Computed values

LDA predicts that ZrNbN2 [P-6m2] has a calculated bandgap of 0.00 eV.

PBE gives the (100) face of rutile (titanium dioxide) (9.2 Å film) a CBM depth below vacuum of 5.20 eV. In experiments on TiO2 (rutile, P42/mnm), the electron affinity is 4 eV (single crystal, derived from Au barrier height, assuming effective mass 9 m0, Au Schottky barrier).

PBEsol gives B2 cobalt monosilicide a magnetization M of 0.24 μB/atom.

r2SCAN predicts that the (10-10) surface of wurtzite AlN [P63mc] (8.1 Å film) has an ionisation energy of 5.81 eV. Measurements on AlN (P63mc) find an ionisation energy of 9.5 eV (air-exposed epitaxial film, unchanged after sputter and anneal, synchrotron ARUPS).

PBE0+D3(BJ) gives Sn substituting for Ti in ilmenite-type ZnTiO3 [R-3] (1 in 8) a calculated largest gap near E_F of 5.593 eV and a calculated E_gap (HOMO-LUMO) of 5.593 eV. Experimentally, undoped ZnTiO3 (R-3) has a band gap of 3.1 eV.

PBE gives ordered Si0.5Ge0.5 [Cm] a mean atomic volume of 22.4 Å3/atom.

PET-OMat-S (machine-learned potential) gives ordered GeS0.2Te0.8 [Cm] (remark: without LO-TO splitting) a top zone-centre optical mode of 237 cm⁻¹.

GFN1-xTB (tight binding) gives a 2D form of Mo3Se2S4 (remark: doubtful: the cell and its end members may not have kept one structure) a mixing enthalpy ΔH_mix with respect to MoSe2 and MoS2 in the same 2D structure of -14.51 meV atom⁻¹.